Computed values

cobalt at the coincidence-lattice interface of rhodium (111) with the titanium-terminated (111) face of TiN, one impurity atom per 1.00 nm², near-coincidence match of 16:13 surface cells, in-plane rotation 13.9°, misfit accommodated by straining TiN -0.4% and -0.4% | r²SCAN (remark: not checked against measurements; an idealized interface, with no sites tried inside the TiN; the conductor would break within itself first) | free-surface segregation energy of a substitutional solute in bulk rhodium, segregated to the TiN fracture surface (negative if bound) 0.53 eV
Rh(111)/bcc Ta(110) CSL heterointerface containing Si, 0.75 nm² of interface per solute atom, supercell with 6:5 surface cells, rotation angle 19.5°, in-plane strains in Ta of -0.4% and -2.4% | r²SCAN (remark: not checked against measurements; an idealized interface, with no sites tried inside the Ta; the host has moments that may be an artifact; the conductor would break within itself first) | solute segregation energy to the free Rh fracture surface relative to a substitutional site in bulk Rh (negative if bound) -0.52 eV
Cl at the Σ11 (113)[1-10] symmetric tilt grain boundary in fcc Rh, one solute atom per 0.84 nm² | r²SCAN (remark: not checked against measurements) | FS segregation energy with the solute in its most stable site on either fracture surface, substitutional site in bulk Rh as zero (negative = bound) -5.31 eV
Co at the coincidence interface of Rh(111) with Ta-terminated WC-type TaN(0001), one solute atom per 1.00 nm², matched at 16:13 surface cells, rotated by 13.9°, TaN strained by 1.5% and 1.5% | r²SCAN (remark: not checked against measurements; an idealized interface, with no sites tried inside the TaN; the host has moments that may be an artifact; the conductor would break within itself first) | solute segregation energy to the free Rh fracture surface relative to a substitutional site in bulk Rh (negative if bound) -0.24 eV